First-principles data

[HSE06 on r2SCAN geometries] underdense amorphous InGaZnO4 of density 5.53 g/cm³, O atom (neighbours Ga at 1.87 Å (which has 4 O), In at 2.15 Å (5 O), In at 2.19 Å (5 O); 2.86 Å from the defect) at an O vacancy (charge 0; the missing O was bonded to 3 In; nearest metals In at 1.8 Å, In at 2.3 Å, In at 2.3 Å, Ga at 3.6 Å and Zn at 3.6 Å) (remark: such values missed their lab check; a learned potential made the glass; the sign means little, as η is near 1): ¹⁷O quadrupolar coupling constant C_Q = -4.17 MHz, electric field gradient asymmetry parameter = 0.90